DFT results

compound; system; method; remark; binding energy of the Mo 3d5/2 photoemission line (zero at the Fermi level, calibrated using one measured line) [eV]; Mo 3d5/2 chemical shift referenced to the substrate's own Mo 3d5/2 line [eV]
adsorbate-free Mo (110) facet; "surface Mo atom (bonded to 10 Mo, and to 2 C and Co of the adsorbate; 0.2 Å above the adsorbate-free surface's top heavy atom) beside intact adsorbed CoCp2, at a coverage of 0.89/nm²"; PBEsol ΔSCF on r2SCAN+rVV10 geometries; "its lab check passed, but had no case like this; partly dissociated, with a bond stretched by over 18%"; 227.81; -0.08